Calculated properties

Within r²SCAN, CoMgLa3 (C2/m) is found to have a resistivity times mean free path along worst axis of 29.0 ×10⁻¹⁶ Ω m². Within HSE, CrIn3O6 (R-3) is found to have a calculated band gap of 3.00 eV.